Calculated properties

formula & space group & system & method & remark & result \\
\hline
an extra Mo atom in hydrogenated amorphous silicon, with 10% H & - & Fermi level at mid-gap & HSE06 on r2SCAN geometries & not checked against measurements; a learned potential made the glass; no lower charge was tried & stable charge state q 0.00 e \\
CH$_3$CH(CH)NC(CH$_3$)NCH(CH$_2$)CH$_3$ on the (0001) surface of cobalt & - & - & optB88-vdW//rev-vdW-DF2 & the same calculation in rev-vdW-DF2 missed its lab check & formation energy referenced to gas-phase CH$_4$, NH$_3$ and H$_2$ 6.75 eV \\
C$_2$H$_2$ on C-precovered Rh(111) (4.0 C/nm²) & - & 1.01 nm² cell & rev-vdW-DF2 & - & adsorbate net charge from Bader charge analysis -0.22 e; adsorption-induced work function shift Δφ -0.41 eV; harmonic ν$_{max}$ of the adsorbate 3044 cm^-1 \\
hydroxylated α-Al$_2$O$_3$(0001) (15.3 bridging OH/nm²) & - & band of the bend of OH bonded to Mo (mixed with the Mo-O stretch of O bonded to Al and Mo; one mode per cell) at the reacting site after the step O-MoF5* + H2O → O-MoF4(OH)* + HF (earlier: MoF6 binds at O-H and loses F as HF), 1.4 nm² cell & rev-vdW-DF2 & such values missed their lab check in r2SCAN+rVV10; the product may have lower forms & harmonic wavenumber 783 cm^-1 \\
NiCl2(10-14) with one added NiCl2 unit & - & reaction Ni(CH3)* + Cl* + CH4(g) → Ni(CH3)2* + HCl(g) at the added Ni atom (originally bonded to 4 Cl), 1.44 nm² cell & RPBE//r2SCAN+rVV10 & not checked against measurements; another spin state is close in energy & ΔE of ligand uptake 1.21 eV \\
dissociative attachment process e + WH$_2$Cl$_4$ → H + WHCl$_4$⁻ in the gas phase & - & - & CCSD(T)//ωB97X-D3(BJ) & not checked against measurements & thermodynamic threshold (T = 0 K) -1.14 eV \\
two-atom system of uncharged B and Zr in free space & - & lowest electronic state found, relative to the separate atoms & scalar-relativistic Hartree-Fock & not checked against measurements & energy relative to the separated atoms at R = 1.5 Å 3.332 eV; energy relative to the separated atoms at R = 1.6 Å 1.961 eV; energy relative to the separated atoms at R = 1.8 Å -0.365 eV \\
fluorinated ($\bar{1}$11) surface of monoclinic HfO$_2$ with 18.3 F atoms per nm² & - & Cl atom (bonded to Hf, and to Hf of the surface) of intact adsorbed HfCl4, coverage 0.76 per nm² & r2SCAN on r2SCAN+rVV10 geometries & the surface is metastable, as it has a lower form; partly dissociated, with a bond stretched by over 18%; a bond of the surface opens & Cl Bader charge (ground state) -0.63 e; QTAIM charge of Cl in the presence of the core hole, including the hole's charge 0.07 e; gain in QTAIM electron population of the adsorbate due to the core hole (exaggerates the charge transfer) 0.21 \\
Pt_Ta in a-TaN & - & mean over sites & r2SCAN meta-GGA & a learned potential made the glass & Q$_B$(Pt) -0.23 e; Bader volume of Pt 18.3 Å³; m_Pt 0.0 μB; first-neighbour distance of the Pt atom 2.07 angstrom \\
amorphous indium gallium zinc oxide with an atomic ratio of In:Ga:Zn = 4:1:1 & - & Zn atom (neighbours O at 1.89, 2.06, 2.10, 2.16 and 2.18 Å; nearest metal In at 2.96 Å), defect-free, quenched sample 3 & HSE06 ΔSCF on r2SCAN geometries & not checked against measurements; a learned potential made the glass & XPS chemical shift ΔE$_b$ of the Zn 2p level relative to its mean in the defect-free film -0.20 eV \\
V_O near the m-HfO$_2$(001)/a-SiO$_2$ interface & - & 2.2 Å into the amorphous SiO2 from interface 1, total charge 0, reaction: among the atoms of Si-Si + HF, a step that breaks Hf-F, O-Si, Si-F, Si-O and Si-H and forms Si-H and Si-F & HSE06 hybrid DFT & one path at one site in one model; a more direct path may be much lower; not checked against measurements & activation energy of the forward reaction 2.31 eV; reverse barrier 0.42 eV \\
wurtzite AlN & P63mc & B on Al's site, charge +1, spin 1/2, about Cs symmetry, nucleus: Al with 4 N at 1.88 to 1.90 Å, 4.62 Å from the atom with the most spin, mean of 2 alike & HSE06 hybrid DFT & - & ²⁷Al nuclear quadrupole coupling constant (NQCC) 1.36 MHz; EFG asymmetry parameter η 0.68; local spin population from Voronoi analysis 0.003 electrons; PAW-sphere p spin population of the atom 0.002 electrons; d contribution to the site's PAW-sphere spin magnetisation 0.001 electrons \\
gas-phase dissociative electron attachment e⁻ + GaMe2(OSiMe3) → GaMe2 + OSiMe3⁻ & - & - & PBE0-D3(BJ)//ωB97X-D3(BJ) & not checked against measurements & thermodynamic threshold (T = 0 K) 1.93 eV \\
one Co adatom on Si(111):H (one H on each surface Si) & - & - & DFT (PBEsol) & the same calculation in r2SCAN+rVV10 missed its lab check on metal adatoms; the adatom is metastable, as it's lower once it enters or rearranges the surface; it lies within the top layers, so is no ordinary adatom & E$_{ad}$, free-atom reference (negative for exothermic adsorption) -4.463 eV \\
dissociation of adsorbed Al(C$_2$H$_5$)$_3$I into Al(C$_2$H$_5$)$_3$* and I* on Al-terminated θ-CuAl$_2$(001) & - & - & rev-vdW-DF2 & this method puts whole depositions too far uphill & ΔE$_r$ (each adsorbed species calculated separately) -0.14 eV \\
amorphous CaMgSi2O6 & - & reaction Mg-O + H2O → Mg-OH + H-O of one molecule with one Mg-O bond, at one 1.97 Å bond picked as typical, with the attacked Mg bonded to 6 O, and the leaving O to 1 Si, 1 Mg and 1 Ca at angles of 101° and 129° to the bond, in the product & r2SCAN+rVV10 & a learned potential made the glass; other bonds change too; the attacked bond doesn't fully break & q$_{Bader}$(attacked Mg) 1.69 e; Bader charge on the leaving O atom -1.50 e; Bader effective charge of the O atom originating from the molecule -1.44 e; net Bader charge on the transferring H 0.65 e \\
amorphous indium gallium zinc oxide with an atomic ratio of In:Ga:Zn = 2:1:3 & - & H atom (neighbours Zn at 1.59 Å (which has 3 O), Zn at 1.65 Å (4 O); nearest O at 2.34 and 2.52 Å) at interstitial H (charge -1; as H on metal; nearest metals Zn at 1.6 Å, Zn at 1.7 Å, In at 2.9 Å, In at 3.1 Å and Zn at 3.3 Å) & LAK on r2SCAN geometries & such values missed their lab check, which had only other elements; a learned potential made the glass; usually not the lowest form at this charge & C_Q(²H) 0.079 MHz; EFG asymmetry parameter η 0.37 \\
tetragonal Al$_4$Ca & I4/mmm & N interstitial defect & LAK + defect scattering theory & not checked against measurements & isotropic average of the dilute-limit defect resistivity per at.% 33.8 μΩ cm per at.% \\
SiH(CH$_3$)$_3$(ads) → Si(CH$_3$)$_3$(ads) + H(ads) on Ru(0001) at a Si precoverage of 11.8 nm⁻² & - & 1.02 nm² cell & harmonic transition-state theory on r2SCAN+rVV10//rev-vdW-DF2 & the same calculation in rev-vdW-DF2 missed its lab check on clean surfaces' barriers; the surface itself rearranges; counts from the reactant's rearranged layer; may be too fast, as any rise to the separated fragments isn't counted & reactive sticking coefficient at 300 °C (log10) -1.3 \\
aqueous oxidation of the Si-H bond of Si(OSiH3)3-H (a cluster model of silicon's native oxide) by H2O2 with F⁻ & - & 3 further explicit waters, etchant at 1 mol/L, its parts already together, multistep oxidation & PBE0-D3(BJ)/SMD//B3LYP-D4 & this method missed its lab check; the change with temperature is unreliable & log₁₀(k$_{TST}$/s⁻¹) per bond (80 °C, [preassociated etchant] = 1 M) -2.0 \\
cubic Au & Fm$\bar{3}$m & freestanding nanowire (growth direction [111], diameter 0.99 nm), 31 atoms per repeat, 300 K, current along the wire & PBEsol on rescaled r2SCAN geometries & not checked against measurements & conductance in the ballistic limit 7.87 G₀; ballistic conductance normalised to cross-sectional area 0.818 ×10¹⁵ S/m²; ballistic conductance per unit area relative to bulk 0.956; conductivity ratio σ/σ$_{bulk}$ assuming equal, constant relaxation times 0.586 \\
gaseous GeH3(CF3) & - & name: (trifluoromethyl)germane & ωB97M-V//ωB97X-D3(BJ) & not checked against measurements & IE_v 11.84 eV; adiabatic ionization energy 10.44 eV \\
second transition state in the aqueous cleavage of the Si-O bond of Si(OSiH3)2(OH)-OSiH3 (a cluster model of SiO2) by water (helped by H2PO4⁻) & - & 3 further explicit waters, etchant at 1 mol/L, associative path; at this point: H transfer & ωB97M-V/SMD//B3LYP-D4 & - & Wiberg bond order (WBO) of the silicon–oxygen bond to the leaving group 0.52; central Si atomic charge (IAO) 1.86 e; IAO-derived partial atomic charge on the O being displaced -0.99 e \\
gas-phase reaction ReCp(CO)2(PEt3) → ReCp(CO)2 + PEt3 & - & - & a collision-limit estimate on PBE0-D3(BJ) & not checked against measurements & common logarithm of an upper bound on the high-pressure-limit rate constant in s⁻¹ at 200 °C -14.0; common logarithm of an upper bound on the high-pressure-limit rate constant in s⁻¹ at 300 °C -8.0; common logarithm of an upper bound on the high-pressure-limit rate constant in s⁻¹ at 400 °C -3.8 \\